r²SCAN+rVV10 run on BuOH adsorbed on amorphous SiO2 with 2.1 OSiMe3 and 2.1 OH per nm², molecularly adsorbed at 0.69 per nm² (remark: not checked against measurements; distant slab atoms move, so it may depend on the cell's size; one small patch, and a learned potential made the glass; the surface is metastable, as it has a lower form) finished: adsorption energy E_ads (negative = exothermic) = -0.93 eV
B2GP-PLYP-D3(BJ)//ωB97X-D3(BJ) run on dissociative electron attachment to gas-phase BCl producing B⁻ and Cl (remark: not checked against measurements) finished: thermodynamic threshold (T = 0 K) = 4.91 eV
ωB97M-V/SMD//B3LYP-D4 with no outer waters run on [Cu(C10H12N2O8)]²⁻ dianion in the aqueous phase, distorted octahedral, doublet, ligand bound by 2 amine N and 4 carboxyl O; ligand, in any protonation state: ethylenediaminetetraacetate finished: ε_HOMO = -8.419 eV, LUMO level (possibly a diffuse orbital) = 0.148 eV, Gibbs energy of solvation in a continuum solvent = -767.1 kJ/mol, electric dipole moment with respect to the center of mass = 19.84 D
DD-r²SCAN run on GaN, H in an interstitial position, global-minimum configuration found for each charge state (remark: not checked against measurements) finished: (-/+) CTL above the VBM = 3.03 eV, ∂(ε(+1/-1) − E_VBM)/∂P = -9 meV/GPa, linear pressure coefficient of E_CBM − ε(+1/-1) = 47 meV/GPa
ωB97M-V//ωB97X-D3(BJ) run on unimolecular decomposition of the free AlBrI2 cation to Br + AlI2⁺ (remark: not checked against measurements) finished: energy of dissociation at 0 K = 1.75 eV
RPBE ΔSCF on r²SCAN+rVV10 geometries run on bare Ru(0001), surface Ru atom (bonded to H and 9 Ru, and to C of the adsorbate; level with the adsorbate-free surface's top heavy atom) beside reacted tricarbonyl(2,3-dimethylbutadiene)ruthenium (split into C8H10O2Ru (on Ru) and CO (on Ru)), coverage 0.99 per nm² (remark: its lab check passed, but had no case like this; other products may be lower) finished: Ru 3d5/2 binding energy (referenced to the Fermi level, calibrated to one measured line) = 279.78 eV, ruthenium 3d5/2 core-electron binding energy shift (ΔCEBE) from the same level in the substrate = -0.22 eV
r²SCAN-D4/SMD//B3LYP-D4 run on reaction in which peracetic acid oxidizes the Ge–Sn bond of the GeSn model cluster GeF3–SnH3 in water, 3 more waters included explicitly, 1 mol dm⁻³ etchant, oxidation proceeds stepwise (remark: this method missed its lab check; no saddle was found, so a constrained structure stands in for it) finished: ΔG of TS1 for Sn-O bond formation at 25 °C with respect to the separate reactants = 43.5 kJ/mol
HSE06 ΔSCF on r²SCAN+rVV10 geometries run on bare Si(100) in the p(2×2) buckled-dimer reconstruction, N atom (bonded to 2 C and Si, and to Si of the surface) of intact adsorbed SiH3(NEt2), coverage 0.85 × 10¹⁴ cm⁻² (remark: not checked against measurements; at best metastable, as a reacted form is lower) finished: core-level N 1s binding-energy shift (relative to N bonded to 2 C and Si in gaseous SiH3(NEt2)) = 0.97 eV
B2GP-PLYP-D3(BJ)//ωB97X-D3(BJ) run on the gas-phase dissociation In(NEtMe)3 → In(NEtMe)2 + NEtMe (remark: not checked against measurements) finished: bond dissociation energy at 0 K = 2.35 eV
ωB97X-D3(BJ) run on gaseous IrF2(OH)⁻, doublet, anion of: difluoro(hydroxo)iridium finished: shortest distance from the central iridium atom to a ligand fluorine atom = 1.935 angstrom, center-to-ligand d_max(Ir–F) = 1.959 angstrom, Ir–O distance = 1.944 angstrom, F–Ir–F valence angle = 173 deg, minimum bond angle θ(F–Ir–O) = 82 deg, widest F–Ir–O angle = 105 deg
DFT (r2SCAN) run on WSi2 (space group I4/mmm), Co migration by the interstitial mechanism finished: q_Bader(Co) at the transition state = -1.27 e, magnetic moment of Co at the transition state = 0.5 μ_B, defect relaxation volume in the saddle-point configuration = 20.8 Å3, shortest Co–Si separation in the transition-state geometry = 2.00 angstrom, shortest Co–W separation in the transition-state geometry = 2.18 angstrom
r²SCAN ΔSCF on HSE06 geometries run on all-amorphous Al2O3-on-InGa3Zn2O8 stack, O atom (bonded to 1 H at 0.96 Å, 1 Ga at 1.95 Å and 1 Zn at 2.06 Å; bonded to the added H; 1.6 Å into the amorphous InGa3Zn2O8 from the interface) at an O vacancy with added 2 H (charge +2; 0.9 Å into the amorphous InGa3Zn2O8 from the interface) in a stack (remark: atoms' shifts narrowly missed their lab check; one small model of the interface; includes a wider rearrangement of the stack) finished: O 1s core-level shift with respect to the mean binding energy in the interior of a-InGa3Zn2O8 without the defect = 1.57 eV
ωB97M-V/SMD//B3LYP-D4 run on the aqueous cleavage of the Si-O bond of SiF3-OSi(OH)F2 (a cluster model of SiO2) by water, 3 further explicit waters, in pure water, associative path (remark: this method missed its lab check; no saddle was found, so a constrained structure stands in for it) finished: electronic energy of TS1 (Si–O bond formation) relative to the isolated reactants = -36.7 kJ/mol
r²SCAN+rVV10 run on (Ba, Nb) co-doped monoclinic HfO2 (P21/c) with 3.12% Ba and 6.25% Nb on the cation sites, relaxed lattice parameters and positions (zero stress), one Hf29Nb2BaO64 SQS, no configurational averaging finished: volumetric mass density = 9.810 g/cm³, effective infrared-active mode frequency = 332 cm^-1
rev-vdW-DF2 run on breakup of surface-bound TiNF into an adsorbed TiN fragment and one fluorine adatom on the nitrogen/titanium-terminated (100) face of TiN (remark: this method missed its lab check) finished: Ea from the adsorbed reactant = 1.72 eV
DFT (r2SCAN) run on 4H-SiC (space group P6_3mc, no. 186), complex of O in an interstitial position and a S atom occupying a C lattice site, 4H polytype, charge 0, Cs symmetry, local vibrational mode: the highest of 2 (remark: the structure may be metastable in r2SCAN; may lie within the host's longitudinal optical band) finished: squared amplitude of the normalized mass-weighted eigenvector on a nearby C atom (larger value of 2 such atoms) = 0.29, mode kinetic energy fraction on the defect O = 0.28, modal KE fraction (nearby C, lower value of 2) = 0.27, vibration angle of the defect's O atom with respect to the c-axis = 90 deg